| crystal | system | method | zero-point vibrational energy [eV] |
|---|---|---|---|
| gaseous Ni(dmap)⁺ | triplet, cation of: (1-dimethylamino-2-propoxo)nickel | ωB97X-D3(BJ) | 4.757 |
| gaseous C2F5COF⁺ | doublet, cation of: pentafluoropropionyl fluoride | ωB97X-D3(BJ) | 1.011 |
| gaseous Pd(OAc)2⁻ | doublet, anion of: bis(acetato)palladium | ωB97X-D3(BJ) | 2.751 |
| gaseous ZnEt(NiPr2) | name: (diisopropylamido)(ethyl)zinc | ωB97X-D3(BJ) | 7.079 |